DFT results

Q: What does r²SCAN+U give for dwornikite (NiSO4·H2O)?
A: The average on-site plus induced spin moment μs per Ni is 2 Bohr magnetons.